Calculated properties

BN (F-43m), Cu on B's site, charge -1, spin 1/2, about Cs symmetry, nucleus: N with 3 B at 1.49 to 1.51 Å and 1 Cu at 1.81 Å, 1.81 Å from the atom with the most spin, mean of 2 alike
functional: r2SCAN on HSE06 geometries
remark: in a test radical the isotropic part was over 25% off the all-electron value
isotropic hyperfine parameter A_iso of ¹⁴N: 7.28 MHz
dipolar hyperfine coupling T of ¹⁴N (A∥ = A_iso + 2T): 5.60 MHz